First-principles data

| formula | system | functional | remark | result |
|---|---|---|---|---|
| InGaZnO₄ in the amorphous state | O atom (bonded to 1 In, 2 Ga and 1 Zn at 1.85 to 2.40 Å), quenched structure 1, no defects | LAK on r2SCAN geometries | such values missed their lab check; a learned potential made the glass | ¹⁷O quadrupolar coupling constant C_Q 3.83 MHz |
| a-GaZnO (Ga:Zn = 5:1) | O atom (bonded to 2 Ga and 1 Zn; 2.77 Å from the defect) at an O vacancy (charge +2; the missing O was bonded to 3 Ga; nearest metals Ga at 2.3 Å, Ga at 2.3 Å, Ga at 2.6 Å, Ga at 2.8 Å and Ga at 3.5 Å) | r2SCAN | such values missed their lab check; a learned potential made the glass | ¹⁷O quadrupolar coupling constant C_Q 5.26 MHz; EFG asymmetry parameter η 0.18 |
| amorphous 1:3:2 indium-gallium-zinc oxide | O atom (neighbours Ga at 1.88 Å (which has 5 O), Zn at 2.01 Å (4 O), Zn at 2.02 Å (4 O), Ga at 2.07 Å (4 O); 2.43 Å from the defect) at interstitial H (charge -1; as H on metal; nearest metals Ga at 1.5 Å, Zn at 2.6 Å, Ga at 3.0 Å, Ga at 3.0 Å and Ga at 3.1 Å) | LAK on r2SCAN geometries | such values missed their lab check; a learned potential made the glass; usually not the lowest form at this charge | ¹⁷O quadrupolar coupling constant C_Q -2.24 MHz; EFG asymmetry parameter η 0.58 |
| Ga₂O₃ in the amorphous state | O atom (bonded to 3 Ga; 1.68 Å from the defect) at an O vacancy (charge +2; the missing O was bonded to 3 Ga; nearest metals Ga at 2.0 Å, Ga at 2.1 Å, Ga at 2.7 Å, Ga at 3.0 Å and Ga at 3.0 Å) | HSE06 on r2SCAN geometries | such values missed their lab check; a learned potential made the glass; the sign means little, as η is near 1 | ¹⁷O quadrupolar coupling constant C_Q -5.05 MHz |
| amorphous 2:1:1 indium-gallium-zinc oxide | O atom (bonded to 2 Ga and 1 Zn at 1.88 to 1.95 Å), quenched structure 7, no defects | HSE06 on r2SCAN geometries | such values missed their lab check; a learned potential made the glass; the sign means little, as η is near 1 | ¹⁷O quadrupolar coupling constant C_Q -3.28 MHz |
| amorphous 1:2:1 indium-gallium-zinc oxide | O atom (bonded to 2 Ga and 2 Zn; 2.49 Å from the defect) at an O vacancy holding one H (charge -1; as H on metal; the missing O was bonded to 1 In, 1 Ga and 1 Zn; nearest metals Ga at 1.7 Å, In at 2.1 Å, Zn at 2.5 Å, Ga at 2.9 Å and Ga at 3.1 Å) | LAK on r2SCAN geometries | such values missed their lab check; a learned potential made the glass; it may ionize in a larger cell; metals trap two of the electrons, and in HSE06 such forms are almost never as stable as charge +1 | ¹⁷O quadrupolar coupling constant C_Q -2.51 MHz |
| amorphous 2:1:2 indium-gallium-zinc oxide | O atom (neighbours Zn at 1.93 Å (which has 4 O), Zn at 2.02 Å (4 O), Zn at 2.05 Å (4 O), In at 2.26 Å (5 O); 3.93 Å from the defect) at an O vacancy holding one H (charge -1; as H on metal; the missing O was bonded to 3 In and 1 Ga; nearest metals Ga at 1.6 Å, In at 2.2 Å, In at 2.4 Å, In at 2.5 Å and Ga at 3.4 Å) | LAK on r2SCAN geometries | such values missed their lab check; a learned potential made the glass; the structure isn't a minimum in HSE06; it may ionize in a larger cell; metals trap two of the electrons, and in HSE06 such forms are almost never as stable as charge +1; the sign means little, as η is near 1 | ¹⁷O quadrupolar coupling constant C_Q -2.45 MHz; EFG asymmetry parameter η 0.90 |